Computed values

bare TiN(100) versus amorphous SiO2 with 4.1 OH per nm², initial uptake of tricarbonyl(trimethylenemethane)ruthenium after the inhibitor butylamine (100 Pa; a full layer wherever it stays), precursor at 10 Pa / transition-state theory on optB88-vdW//r2SCAN+rVV10 (no better than guessing on published processes) (remark: r2SCAN+rVV10 missed its lab check on sticking probabilities; first steps on ideal surfaces, not a film's selectivity; one patch of a glass that a learned potential made; the limits are for a further step that takes 1 s or no time; the reference surface relaxed to a lower form; the slab has a lower form; this approach missed its lab check on selectivity; uptake on TiN(100) may be too low) / log₁₀ of uptake rate on TiN(100) over SiO2 (lower limit, 250 °C): -35.7 / log₁₀ of uptake rate on TiN(100) over SiO2 (lower limit, 350 °C): -30.1 / upper limit of the base-10 logarithm of the uptake rate on TiN(100) relative to SiO2 at 250 °C: -33.5 / upper limit of the base-10 logarithm of the uptake rate on TiN(100) relative to SiO2 at 350 °C: -26.2